Relaxed structures from a DFT study of the ligand transfer Cl* + Si(CH3)3(NMe2) → NMe2* + SiCl(CH3)3, which hands NMe2 to a top Mg atom (originally bonded to 5 Cl) on MgCl2(10-14)

They can include metastable forms and reference structures, such as a clean host or a free molecule. Learned potentials proposed many of the starting structures, and made any amorphous part.

A slab (C5Cl48H15Mg24NSi), relaxed in r2SCAN+rVV10 with the first 18 atoms held:
94
Lattice="13.0282 0 0 -5.1109 11.9838 0 0 0 27.5" pbc="T T F"
Cl 9.892 1.832 6.002
Cl 6.869 3.83 6.003
Cl 3.846 5.826 6.003
Cl 0.823 7.823 6.002
Cl -2.2 9.82 6
Cl 7.805 11.818 6
Cl 5.068 1.102 6.438
Cl 2.045 3.099 6.439
Cl -0.978 5.096 6.438
Cl 9.027 7.093 6.437
Cl 6.004 9.091 6.437
Cl 2.981 11.088 6.437
Mg 7.574 1.609 6.532
Mg 4.551 3.606 6.533
Mg 1.528 5.603 6.533
Mg -1.496 7.6 6.531
Mg 8.51 9.597 6.531
Mg 5.486 11.595 6.531
Mg 4.965 0.942 8.917
Mg 1.924 2.93 8.92
Mg -1.091 4.924 8.924
Mg 8.916 6.914 8.919
Mg 5.896 8.929 8.915
Mg 2.876 10.929 8.922
Cl 2.513 0.51 8.961
Cl 7.436 1.394 8.96
Cl -0.528 2.504 8.979
Cl 4.402 3.389 8.958
Cl 9.489 4.489 8.971
Cl 1.381 5.383 8.958
Cl 6.459 6.506 8.962
Cl -1.642 7.377 8.957
Cl 3.443 8.503 8.971
Cl 8.368 9.373 8.956
Cl 0.423 10.501 8.97
Cl 5.345 11.381 8.959
Cl 4.897 0.844 11.435
Cl 1.86 2.836 11.434
Cl 6.931 3.971 11.43
Cl -1.149 4.84 11.441
Cl 8.857 6.813 11.428
Cl 5.835 8.83 11.434
Cl -2.104 9.945 11.443
Cl 2.809 10.827 11.438
Cl 7.911 11.937 11.413
Mg 2.451 0.424 11.468
Mg -0.621 2.403 11.504
Mg 9.427 4.354 11.485
Cl 3.921 5.962 11.455
Mg 6.406 6.412 11.473
Cl 0.908 7.952 11.452
Mg 3.384 8.417 11.484
Mg 0.367 10.412 11.482
Cl 9.991 1.963 11.626
Mg 6.802 3.758 13.844
Mg 7.752 11.712 13.81
Mg 3.78 5.745 13.871
Mg 0.763 7.738 13.865
Mg -2.254 9.737 13.858
Cl 2.349 0.24 13.959
Cl -0.596 2.231 13.995
Cl 9.282 4.317 13.962
Cl 6.28 6.263 13.966
Cl 3.263 8.244 13.981
Cl 0.251 10.235 13.98
Cl 7.469 1.511 14.236
Cl 5.43 11.453 14.242
Mg 9.886 1.821 14.344
Cl -1.556 7.516 14.418
Cl 8.465 9.513 14.445
Cl 4.491 3.54 14.451
Cl 1.462 5.526 14.45
H -1.617 4.51 15.851
H 7.984 4.984 16.382
H 7.409 3.302 16.469
H 11.594 0.486 16.565
N 10.029 1.909 16.632
H 4.113 11.93 16.612
H -0.888 2.166 16.735
H 8.039 1.212 16.934
C -1.965 4.684 16.869
H -2.327 5.714 16.902
C 11.382 1.447 17.037
C 7.975 4.079 16.991
C 9.061 0.894 17.128
Si 9.717 3.516 17.407
H -1.101 4.616 17.535
H 7.426 4.303 17.908
H 11.437 1.302 18.122
H 9.192 0.728 18.203
C 9.801 3.325 19.268
H 10.771 2.976 19.623
H 9.029 2.663 19.664
H 9.634 4.311 19.71

A slab (C5Cl48H15Mg24NSi), relaxed in r2SCAN+rVV10 with the first 18 atoms held:
94
Lattice="13.0282 0 0 -5.1109 11.9838 0 0 0 27.5" pbc="T T F"
Cl 9.892 1.832 6.002
Cl 6.869 3.83 6.003
Cl 3.846 5.826 6.003
Cl 0.823 7.823 6.002
Cl -2.2 9.82 6
Cl 7.805 11.818 6
Cl 5.068 1.102 6.438
Cl 2.045 3.099 6.439
Cl -0.978 5.096 6.438
Cl 9.027 7.093 6.437
Cl 6.004 9.091 6.437
Cl 2.981 11.088 6.437
Mg 7.574 1.609 6.532
Mg 4.551 3.606 6.533
Mg 1.528 5.603 6.533
Mg -1.496 7.6 6.531
Mg 8.51 9.597 6.531
Mg 5.486 11.595 6.531
Mg 4.964 0.941 8.917
Mg 1.924 2.93 8.921
Mg -1.09 4.924 8.923
Mg 8.916 6.915 8.918
Mg 5.896 8.93 8.915
Mg 2.875 10.929 8.922
Cl 2.512 0.51 8.962
Cl 7.435 1.394 8.961
Cl -0.528 2.505 8.979
Cl 4.401 3.388 8.958
Cl 9.489 4.489 8.969
Cl 1.381 5.383 8.958
Cl 6.459 6.506 8.961
Cl -1.642 7.377 8.957
Cl 3.442 8.503 8.972
Cl 8.367 9.373 8.956
Cl 0.422 10.501 8.972
Cl 5.344 11.381 8.959
Cl 4.896 0.845 11.436
Cl 1.859 2.836 11.435
Cl 6.93 3.972 11.428
Cl -1.15 4.841 11.44
Cl 8.856 6.814 11.427
Cl 5.834 8.83 11.434
Cl -2.104 9.945 11.448
Cl 2.809 10.827 11.439
Cl 7.911 11.938 11.416
Mg 2.45 0.425 11.471
Mg -0.621 2.405 11.505
Mg 9.426 4.354 11.481
Cl 3.92 5.962 11.455
Mg 6.406 6.413 11.472
Cl 0.907 7.953 11.456
Mg 3.383 8.417 11.485
Mg 0.367 10.413 11.486
Cl 9.992 1.963 11.62
Mg 6.804 3.761 13.843
Mg 7.752 11.713 13.813
Mg 3.78 5.743 13.872
Mg 0.763 7.738 13.87
Mg -2.252 9.738 13.863
Cl 2.348 0.242 13.962
Cl -0.602 2.232 13.998
Cl 9.284 4.316 13.958
Cl 6.279 6.263 13.965
Cl 3.263 8.243 13.983
Cl 0.251 10.238 13.984
Cl 7.466 1.509 14.216
Cl 5.429 11.452 14.24
Mg 9.88 1.82 14.339
Cl 1.462 5.524 14.45
Cl -1.554 7.518 14.429
Cl 8.466 9.514 14.447
Cl 4.493 3.538 14.45
H -1.679 4.566 15.882
H 7.38 3.299 16.429
H 7.959 4.983 16.36
H 11.571 0.491 16.576
N 10.001 1.908 16.629
H 4.097 11.925 16.595
H -0.917 2.174 16.735
H 8.012 1.196 16.918
C 11.023 4.684 16.916
C 11.355 1.454 17.041
C 7.936 4.075 16.964
H -2.354 5.714 17.018
C 9.036 0.885 17.115
Si 9.669 3.507 17.411
H -1.132 4.566 17.562
H 7.368 4.294 17.871
H 11.408 1.316 18.127
H 9.164 0.714 18.189
C 9.71 3.298 19.272
H 8.916 2.646 19.642
H 10.665 2.925 19.646
H 9.552 4.282 19.722

A slab (C5Cl48H15Mg24NSi), relaxed in r2SCAN+rVV10 with the first 18 atoms held:
94
Lattice="13.0282 0 0 -5.1109 11.9838 0 0 0 27.5" pbc="T T F"
Cl 9.892 1.832 6.002
Cl 6.869 3.83 6.003
Cl 3.846 5.826 6.003
Cl 0.823 7.823 6.002
Cl -2.2 9.82 6
Cl 7.805 11.818 6
Cl 5.068 1.102 6.438
Cl 2.045 3.099 6.439
Cl -0.978 5.096 6.438
Cl 9.027 7.093 6.437
Cl 6.004 9.091 6.437
Cl 2.981 11.088 6.437
Mg 7.574 1.609 6.532
Mg 4.551 3.606 6.533
Mg 1.528 5.603 6.533
Mg -1.496 7.6 6.531
Mg 8.51 9.597 6.531
Mg 5.486 11.595 6.531
Mg 4.963 0.938 8.918
Mg 1.927 2.927 8.919
Mg -1.089 4.927 8.923
Mg 8.915 6.917 8.918
Mg 5.895 8.93 8.917
Mg 2.875 10.928 8.923
Cl 2.512 0.506 8.964
Cl 7.435 1.392 8.961
Cl -0.527 2.505 8.976
Cl 4.402 3.385 8.958
Cl 9.491 4.493 8.971
Cl 1.383 5.382 8.957
Cl 6.459 6.508 8.962
Cl -1.642 7.379 8.956
Cl 3.443 8.504 8.971
Cl 8.367 9.375 8.956
Cl 0.422 10.498 8.973
Cl 5.343 11.382 8.96
Cl 4.894 0.839 11.438
Cl 1.865 2.83 11.43
Cl 6.936 3.972 11.415
Cl -1.144 4.847 11.439
Cl 3.918 5.961 11.441
Cl 8.852 6.823 11.427
Cl 5.832 8.828 11.44
Cl -2.104 9.936 11.446
Cl 2.809 10.825 11.44
Cl 7.904 11.933 11.417
Mg 2.447 0.415 11.476
Mg -0.612 2.407 11.495
Mg 9.429 4.369 11.484
Mg 6.403 6.41 11.476
Cl 0.904 7.948 11.456
Mg 3.38 8.415 11.484
Mg 0.366 10.408 11.487
Cl 10.004 1.981 11.636
Mg 6.793 3.73 13.826
Mg 7.736 11.696 13.815
Mg 3.773 5.723 13.853
Mg 0.764 7.732 13.872
Mg -2.262 9.715 13.86
Cl 2.34 0.217 13.969
Cl -0.559 2.234 13.982
Cl 9.26 4.36 13.961
Cl 6.258 6.234 13.974
Cl 3.261 8.232 13.979
Cl 0.247 10.228 13.984
Cl 7.524 1.499 14.192
Mg 9.926 1.892 14.35
Cl 5.423 11.504 14.32
Cl 4.465 3.49 14.364
Cl 1.46 5.513 14.446
Cl 8.447 9.487 14.409
Cl -1.549 7.505 14.452
H -1.36 3.778 16.095
H 7.856 4.184 16.36
H 12.132 1.409 16.53
H 6.602 2.925 16.496
H 3.038 11.979 16.476
N 10.213 2.304 16.587
H 10.1 4.435 16.558
C 10.822 3.65 16.772
H 10.823 0.299 16.964
C 7.429 3.417 17.011
C 11.2 1.311 17.089
C 8.11 0.402 17.487
Si 8.703 2.163 17.579
H 7.069 0.354 17.816
H 11.184 3.77 17.798
H 7.013 3.94 17.875
H 11.431 1.488 18.145
H 3.582 11.737 18.144
C 9.109 2.572 19.361
H 9.412 3.612 19.496
H 9.88 1.932 19.793
H 8.201 2.424 19.953

A slab (C2Cl47H6Mg24N), relaxed in r2SCAN+rVV10 with the first 18 atoms held:
80
Lattice="13.0282 0 0 -5.1109 11.9838 0 0 0 27.5" pbc="T T F"
Cl 9.892 1.832 6.002
Cl 6.869 3.83 6.003
Cl 3.846 5.826 6.003
Cl 0.823 7.823 6.002
Cl -2.2 9.82 6
Cl 7.805 11.818 6
Cl 5.068 1.102 6.438
Cl 2.045 3.099 6.439
Cl -0.978 5.096 6.438
Cl 9.027 7.093 6.437
Cl 6.004 9.091 6.437
Cl 2.981 11.088 6.437
Mg 7.574 1.609 6.532
Mg 4.551 3.606 6.533
Mg 1.528 5.603 6.533
Mg -1.496 7.6 6.531
Mg 8.51 9.597 6.531
Mg 5.486 11.595 6.531
Mg 4.954 0.931 8.916
Mg 1.934 2.932 8.925
Mg -1.078 4.935 8.916
Mg 8.918 6.939 8.917
Mg 5.893 8.924 8.923
Mg 2.868 10.915 8.915
Cl 2.498 0.51 8.977
Cl 7.427 1.385 8.963
Cl -0.521 2.512 8.997
Cl 4.412 3.382 8.962
Cl 9.498 4.52 8.997
Cl 1.397 5.385 8.954
Cl 6.47 6.501 8.996
Cl -1.633 7.391 8.95
Cl 3.445 8.491 8.976
Cl 8.361 9.392 8.952
Cl 0.412 10.487 8.956
Cl 5.336 11.379 8.96
Cl 4.887 0.817 11.43
Cl 1.886 2.841 11.442
Cl -1.097 4.875 11.421
Cl 8.87 6.898 11.42
Cl 0.915 7.924 11.443
Cl 5.829 8.845 11.441
Cl -2.143 9.944 11.443
Cl 2.79 10.81 11.429
Mg 2.426 0.417 11.497
Mg -0.578 2.448 11.526
Mg 9.477 4.489 11.516
Cl 3.967 5.943 11.488
Mg 6.433 6.424 11.525
Mg 3.388 8.39 11.497
Mg 0.332 10.365 11.46
Cl 7.865 11.975 11.488
Cl 9.967 2.026 11.56
Cl 7.019 3.975 11.557
H 7.007 0.726 13.431
Mg 3.862 5.731 13.916
Mg 0.767 7.692 13.866
Mg -2.298 9.718 13.866
Cl 0.219 10.195 13.945
Mg 7.711 11.794 13.916
Cl 2.344 0.249 13.98
Mg 9.832 1.976 14.014
Cl -0.627 2.323 14.011
Mg 7.023 3.828 14.012
Cl 9.502 4.527 13.965
Cl 6.339 6.327 14.01
Cl 3.264 8.249 13.981
Cl 1.527 5.491 14.415
Cl -1.558 7.505 14.409
Cl 8.407 9.553 14.416
C 7.101 0.89 14.506
Cl 4.656 3.548 14.494
Cl 5.391 11.671 14.5
N 7.896 2.095 14.764
H 6.087 0.97 14.92
H 2.45 11.976 14.94
C 7.993 2.269 16.225
H 8.575 3.164 16.474
H 8.478 1.409 16.71
H 7.003 2.371 16.693
